1. reduced-density amorphous InGaZnO4 (ρ = 5.53 g cm⁻³), Ga atom (bonded to 4 O; 3.59 Å from the defect) at an O vacancy (charge 0; the missing O was bonded to 3 In; nearest metals In at 1.8 Å, In at 2.3 Å, In at 2.3 Å, Ga at 3.6 Å and Zn at 3.6 Å): r²SCAN (remark: such values missed their lab check; a learned potential made the glass) ⁷¹Ga quadrupole coupling C_Q (eQV_zz/h) -11.9 MHz, asymmetry parameter η of the electric field gradient tensor 0.45